Calculated properties

Calculations on the band of the bend of SH bonded to Ge (the lower in wavenumber of 2 such; one mode per cell) at the reacting site before the step S-H* + HfCl4 → S-HfCl3* + HCl on Ge(100)-(2×1), with one SH and one H on each dimer, and every SH on the same side of the row (1.3 nm² cell) with DFT (PBEsol) (remark: not checked against measurements) yield an infrared intensity (per cell, field normal to the surface) of 0.0 km/mol.

Calculations on the Mg_Al–Hf_Al center in α-Al₂O₃ [No. 167] (ground-state configuration in each charge state) with r2SCAN meta-GGA (remark: the supercell may bias an open shell's anisotropy; not checked against measurements) yield a lowest principal value of the elastic dipole (positive if it expands the crystal) (charge -1, Fermi level at the valence band top) of 12.0 eV, a middle principal value of the elastic dipole (positive if it expands the crystal) (charge -1, Fermi level at the valence band top) of 32.9 eV and a highest principal value of the elastic dipole (positive if it expands the crystal) (charge -1, Fermi level at the valence band top) of 32.9 eV.

Calculations on the aqueous cleavage of the Si-H bond of Si(OH)-H on an edge of a ten-atom cage cut from silicon and capped with H, as on a (100) face (a cluster model of silicon) by HF with H3O⁺ (explicit solvation by 3 extra waters, 1 molar etchant in preassociated form, associative channel) with LC-ωPBE-D3(BJ)/SMD//B3LYP-D4 (remark: this method missed its lab check) yield a Gibbs energy of the reactant complex relative to the separated reactants (25 °C) of 17.5 kJ/mol, a Gibbs energy of the first transition state relative to the separated reactants (Si-F forms and H transfer, 25 °C) of 35.6 kJ/mol, a Gibbs energy of the intermediate relative to the separated reactants (adduct, 25 °C) of 41.4 kJ/mol, a Gibbs energy of the second transition state relative to the separated reactants (Si-H breaks and 2 H transfers, 25 °C) of 75.7 kJ/mol and a Gibbs energy of the product complex relative to the separated reactants (25 °C) of -66.4 kJ/mol.

With HSE06 on r²SCAN geometries, we obtain for an O atom (bonded to 2 Ga and 1 Zn at 1.85 to 1.93 Å) in a-GaZnO (Ga:Zn = 1:2) (defect-free, melt-quenched sample 6) (remark: such values missed their lab check; a learned potential made the glass) a quadrupole coupling C_Q of ¹⁷O of 2.81 MHz.

With HISS, we obtain for near-interface C_O plus H in an a-SiO₂/a-InGaZnO₄ stack (1.7 Å deep in a-InGaZnO₄, measured from interface 1) (remark: one site in one model; includes a wider rearrangement of the stack; an unsure charge correction; not checked against measurements) a binding energy (positive if bound) relative to a free H atom (charge +5 before and after) of 4.49 eV.

With r²SCAN+rVV10//rev-vdW-DF2, we obtain for the reaction Ni(EtCp)2* + O* → Ni(EtCp)* + cyclo[C(CH2CH3)(O)CHCHCHCH]* on Ni(111) (remark: the same calculation in rev-vdW-DF2 missed its lab check; the path may rise further; only an estimate, as no saddle converged) an activation barrier from the separately adsorbed reactants of 0.33 eV.

With LC-ωPBE-D3(BJ)/SMD//B3LYP-D4 with no outer waters and a literature proton hydration energy, we obtain for the aqueous equilibrium [Y(NH2OH)(H2O)7]³⁺ ⇌ [Y(NH2O)(H2O)6]²⁺ + H2O + H⁺ (ligand, in any protonation state: hydroxylamine) (remark: the same calculation in ωB97M-V/SMD missed its lab check; the method's mean absolute error on like measurements is 4.1 log units) a pKa at 25 °C of 6.6.

With r²SCAN ΔSCF on r²SCAN+rVV10 geometries, we obtain for a C atom (bonded to N and 3 C; one of 2 alike) of intact adsorbed SiH2(NHtBu)2 on bare TiSi₂ (001) substrate (C54 phase) (surface concentration Γ = 0.64 nm⁻²) (remark: not checked against measurements; the thin slab distorts; the surface is metastable, as it has a lower form; at best metastable, as a reacted form is lower; the hole is probably overscreened in this small cell) a core-level C 1s binding-energy shift (relative to C bonded to N and 3 C in gaseous SiH2(NHtBu)2, after adding the adsorbate-free surface's work function) of -0.76 eV and a final-state (screening) part of the C 1s shift (relative to C bonded to N and 3 C in gaseous SiH2(NHtBu)2, after adding the adsorbate-free surface's work function) of -1.61 eV.

With HSE06 hybrid DFT, we obtain for the Tc_Si defect in beta-Si₃N₄ (charge -2, spin 1/2, about C1 symmetry, nucleus: N with 2 Si at 1.64 Å and 1 Tc at 2.05 Å, 2.05 Å from the atom with the most spin) an isotropic ¹⁴N hyperfine coupling a of 0.02 MHz, an axial ¹⁴N hyperfine coupling b (A∥ = a + 2b) of 2.37 MHz, a net spin on the atom (in its Voronoi cell) of 0.050 electrons and a net p spin on the atom (in its PAW sphere) of 0.017 electrons.

Calculations on the vapor-phase conversion of ZrF₄ and SiCl₃ into ZrF₃ and SiCl₃F by an abstraction mechanism with transition-state theory with Eckart tunneling on ωB97M-V//ωB97X-D3(BJ) (remark: not checked against measurements) yield a log10 of the reaction probability per collision (100 °C, high-pressure limit) of -7.5, a log10 of the reaction probability per collision (200 °C, high-pressure limit) of -7.0, a log10 of the reaction probability per collision (300 °C, high-pressure limit) of -6.7 and a log10 of the reaction probability per collision (400 °C, high-pressure limit) of -6.4.

With r²SCAN+rVV10, we obtain for one N2 molecule in InGaZnO₄ in the amorphous state (remark: not checked against measurements; a learned potential made the glass) a solution energy at the lowest site (from the free gas, negative if bound, median over 5 cells) of 1.10 eV and a solution energy at the lowest site with zero-point energy (from the free gas, negative if bound, median over 5 cells) of 1.17 eV.

Calculations on an In atom (bonded to 6 O; to 5 O without the defect; 2.92 Å from the defect) at interstitial H (charge -1; as a hydroxyl; nearest metals In at 2.6 Å, In at 2.6 Å, In at 2.7 Å, Zn at 2.9 Å and In at 2.9 Å) in a-InZnO (In:Zn = 5:1) with r2SCAN meta-GGA (remark: such values missed their lab check, which had only other elements; a learned potential made the glass; it may ionize in a larger cell; metals trap two of the electrons, and in HSE06 such forms are almost never as stable as charge +1; includes a lasting rearrangement of the glass) yield a quadrupole coupling C_Q of ¹¹⁵In of -298 MHz and a field-gradient asymmetry η of 0.50.

Calculations on an As dangling bond (backed by two Ga and one Al) with S in place of the As near the interface of Al2O3 on As-terminated GaAs(001) (bottom As-terminated (001) GaAs/Al₂O₃ interface #2, site 1.0 Å into GaAs) with HSE06 hybrid DFT (remark: one site in one model; this method missed its lab check) yield an isotropic As-75 hyperfine coupling of the atom with the most spin (charge state +1) of 79.5 MHz.

With r2SCAN meta-GGA, we obtain for vacancy-assisted sodium migration in V₂AlC (vanadium aluminum carbide) [No. 194] (on the Al sublattice, in a pair with one Al vacancy) (remark: this method missed its lab check) an activation energy of diffusion at a fixed vacancy concentration of 0.92 eV.

Calculations on the Ruddlesden-Popper phase Sr₄Ti₃O₁₀ with 2 Zr substituted for Ti in a cell of 2 formula units (minimum-energy arrangement found, unstressed, space group P21/c, Ruddlesden-Popper parent axes a ≤ b) with DFT-LDA (remark: the same calculation in PBEsol on the r2SCAN+rVV10 structure missed its lab check; the Ruddlesden-Popper cell can't hold tilts that may lower it) yield an optical permittivity along a of 5.23, an optical permittivity along b of 5.23 and an optical permittivity along c of 5.12.

Calculations on the band of the bend of CH bonded to two C (mixed with the C-C stretch of CH bonded to two C; the 4th highest in wavenumber of 9 such; one mode per cell) at the reacting site after the step Si-H* + SiPh(OMe)3 → Si-SiPh(OMe)2* + MeOH on H-passivated Si(100)-2×1 surface made up of H–Si–Si–H dimers (cell area 1.2 nm²) with DFT (PBEsol) (remark: the product may have lower forms) yield a harmonic wavenumber of 1065 cm-1.

Calculations on magnesium interstitial at an a-type edge dislocation threading along [0001] in GaN (gallium nitride) [No. 186] (Burgers vector 1/3⟨11-20⟩, line along [0001], glide plane (1-100), core structure: 8 ring, one defect per 10.4 Å of line) with HSE06 on r²SCAN geometries (remark: the same calculation in r2SCAN missed its lab check in Si; the clean core has a lower form, which was corrected for; the core shifts or is rebuilt, so it depends on the defects' spacing) yield a binding energy to the dislocation (positive if they attract, Fermi level at mid-gap, charge +1 at the core and +2 in the bulk) of 3.85 eV.

With HSE06 hybrid DFT, we obtain for the Ti_Hf–Sn_Hf center in monoclinic HfO₂ (charge +1, spin 1/2, about C1 symmetry, nucleus: O with 1 Ti at 1.89 Å and 2 Hf at 2.16 to 2.21 Å, 2.58 Å from the atom with the most spin) a net p spin on the atom (in its PAW sphere) of 0.081 electrons.

Calculations on substitutional Mn on the Pt site at the maximum of the generalized stacking fault energy (GSFE) curve for 1/6[11-2] slip on the (111) plane in Pt [No. 225] with RPBE on r²SCAN geometries (remark: not checked against measurements) yield a segregation energy (on the site nearest the fault plane, negative if bound) of 0.018 eV and a segregation energy (on the lowest site near the fault, negative if bound) of -0.042 eV.

Calculations on an In atom (bonded to 4 O; 3.36 Å from the defect) at interstitial H (charge +1; as a hydroxyl; nearest metals In at 2.5 Å, In at 2.6 Å, In at 2.6 Å, In at 2.8 Å and In at 3.1 Å) in a-InGaZnO (In:Ga:Zn = 10:1:1) with HSE06 on r²SCAN geometries (remark: such values missed their lab check, which had only other elements; a learned potential made the glass; includes a lasting rearrangement of the glass) yield a quadrupole coupling C_Q of ¹¹⁵In of 330 MHz.

With a collision-limit estimate on CCSD(T)//PBE0-D3(BJ), we obtain for the gas-phase reaction [Mo(NH2)4]2 → 2 Mo(NH2)4 (remark: not checked against measurements; the program warned about an electronic state) a log10 of an upper bound on the high-pressure rate constant in s⁻¹ (200 °C) of -10.8, a log10 of an upper bound on the high-pressure rate constant in s⁻¹ (300 °C) of -5.4 and a log10 of an upper bound on the high-pressure rate constant in s⁻¹ (400 °C) of -1.6.

Calculations on a 6-layer stack of WS2 in AbA BcB CaC AbA CaC AbA stacking (sites lettered from the bottom, anions in capitals) with rev-vdW-DF2 (remark: not checked against measurements) yield a mean electrostatic potential at layer 2's atoms minus layer 1's (from the bottom) of -52.2 mV, a mean electrostatic potential at layer 3's atoms minus layer 2's (from the bottom) of -61.0 mV, a mean electrostatic potential at layer 4's atoms minus layer 3's (from the bottom) of -60.2 mV, a mean electrostatic potential at layer 5's atoms minus layer 4's (from the bottom) of 59.8 mV and a mean electrostatic potential at layer 6's atoms minus layer 5's (from the bottom) of -68.4 mV.

Calculations on the ligand-exchange equilibrium [Ta(C₂H₃O₂)(OH)₅]⁻ + C₂H₄O₂ ⇌ [TaO(C₂H₃O₂)₂(OH)₂(H₂O)]⁻ + H₂O in water (ligand, in any protonation state: acetate) with ωB97M-V/SMD//B3LYP-D4 with 12 explicit outer waters plus a DLPNO-CCSD(T) correction found without them (remark: not checked against measurements, and ωB97M-V/SMD's mean absolute error on binding constants is 2.5 log units) yield a log10 of the equilibrium constant at 25 °C of 4.9.

Calculations on HfO₂ + 6.25 at.% In (cation basis), orthorhombic Pbca, antipolar, with 1.56% of O sites empty to balance the dopant charge (Hf₃₀In₂O₆₃ SQS supercell, one configuration, matched to the polar phase's (001) plane at +2% biaxial strain, own lowest-energy orientation) with DFT-LDA (remark: not checked against measurements) yield a calculated band gap (counting any defect levels) of 3.60 eV.